DD-RSH-CAM predicts that a bromine-on-oxygen substitution (BrO) in ferroelectric lithium metatantalate (R3c) has a nearest-neighbor Br-O distance (charge state +5) of 1.78 Å, a bromine displacement from the lattice site in the +5 charge state of 1.73 Å, a nearest-neighbor Br-O distance (charge state +3) of 1.77 Å, a bromine displacement from the lattice site in the +3 charge state of 0.82 Å, a nearest-neighbor Br-Li distance (charge state +1) of 2.27 Å and a bromine displacement from the lattice site in the +1 charge state of 0.48 Å.